First-principles data

CH3C(CH)(CH3)NH2/W(110) adsorption system by rev-vdW-DF2 -> smallest bond length between C of the adsorbate and W of the surface 2.22 Å, smallest bond length between H of the adsorbate and W of the surface 1.97 Å, smallest bond length between N of the adsorbate and W of the surface 2.27 Å, C-H bond length of the adsorbed species 1.18 Å, maximum C-C bond length within the adsorbate 1.55 Å, C-N bond length of the adsorbed species 1.52 Å
CO adsorbed at the bare WC(0001) surface terminated by W atoms, intact molecule, surface coverage 1.14 nm^-2 by rev-vdW-DF2 -> shortest C_ads–W_surf bond distance 1.98 Å